First-principles data

DFT (r2SCAN) gives CuMg30AlO32 in P4/mmm a lattice thermal conductivity in its best direction at 300 K by the Boltzmann equation in r2SCAN of 21.62 W/(m K).
r2SCAN+rVV10 predicts that ordered Hg0.4Cd0.4Zn0.2Se in C2 (temperature: 300) has a lattice thermal conductivity in its best direction at 300 K by the Boltzmann equation in r2SCAN of 0.73 W/(m K), a mean lattice thermal conductivity with one isotope of each element at 300 K by the Boltzmann equation in r2SCAN of 0.66 W/(m K), a share of the heat-carrying phonons' scattering that is by four-phonon collisions at 300 K by the Boltzmann equation in r2SCAN of 33.2 %, a free path beyond which half of the heat is carried at 300 K by the Boltzmann equation in r2SCAN of 18.0 nm, a lattice thermal conductivity along a at 300 K by the Boltzmann equation in r2SCAN of 0.64 W/(m K) and a lattice thermal conductivity along b at 300 K by the Boltzmann equation in r2SCAN of 0.66 W/(m K).
DFT (r2SCAN) gives SrWN3 in C2/m (temperature: 300, grain: 20) a lattice thermal conductivity in its best direction at 300 K by the Boltzmann equation in r2SCAN of 11.10 W/(m K), a mean lattice thermal conductivity with one isotope of each element at 300 K by the Boltzmann equation in r2SCAN of 7.96 W/(m K), a share of the heat-carrying phonons' scattering that is by four-phonon collisions at 300 K by the Boltzmann equation in r2SCAN of 4.8 %, a free path beyond which half of the heat is carried at 300 K by the Boltzmann equation in r2SCAN of 39.8 nm, a lattice thermal conductivity along a at 300 K by the Boltzmann equation in r2SCAN of 5.18 W/(m K) and a lattice thermal conductivity along b at 300 K by the Boltzmann equation in r2SCAN of 11.10 W/(m K).
DFT (r2SCAN) predicts that ordered Sc2Se0.5S2.5 in C2/m has a lattice thermal conductivity in its best direction at 300 K by the Boltzmann equation in r2SCAN of 8.29 W/(m K).
DFT (r2SCAN) predicts that γ-Zn3(PO4)2 (temperature: 300) has a lattice thermal conductivity in its best direction at 300 K by the Boltzmann equation in r2SCAN of 1.74 W/(m K), a mean lattice thermal conductivity with one isotope of each element at 300 K by the Boltzmann equation in r2SCAN of 1.38 W/(m K), a share of the heat-carrying phonons' scattering that is by four-phonon collisions at 300 K by the Boltzmann equation in r2SCAN of 22.9 %, a free path beyond which half of the heat is carried at 300 K by the Boltzmann equation in r2SCAN of 5.9 nm, a lattice thermal conductivity along a at 300 K by the Boltzmann equation in r2SCAN of 1.46 W/(m K) and a lattice thermal conductivity along b at 300 K by the Boltzmann equation in r2SCAN of 0.99 W/(m K).
DFT (r2SCAN) predicts that inverse trirutile Cr2WO6 (temperature: 300, grain: 50) (remark: without scattering by spins) has a lattice thermal conductivity in its best direction at 300 K by the Boltzmann equation in r2SCAN of 24.44 W/(m K), a mean lattice thermal conductivity with one isotope of each element at 300 K by the Boltzmann equation in r2SCAN of 24.16 W/(m K), a lattice thermal conductivity along a at 300 K by the Boltzmann equation in r2SCAN of 23.59 W/(m K), a lattice thermal conductivity along b at 300 K by the Boltzmann equation in r2SCAN of 23.59 W/(m K) and a lattice thermal conductivity along c at 300 K by the Boltzmann equation in r2SCAN of 24.44 W/(m K).
DFT (r2SCAN) gives ordered In0.5Ga0.5As0.5P0.5 in R3m a lattice thermal conductivity in its best direction at 300 K by the Boltzmann equation in r2SCAN of 21.77 W/(m K) and a rise in the lattice thermal conductivity in r2SCAN at 300 K with one isotope of each element of 0.82 %.
DFT (r2SCAN) predicts that ordered CuIn0.5Al0.5O2 in P-3m1 has a lattice thermal conductivity in its best direction at 300 K by the Boltzmann equation in r2SCAN of 22.86 W/(m K) and a rise in the lattice thermal conductivity in r2SCAN at 300 K with one isotope of each element of 1.57 %.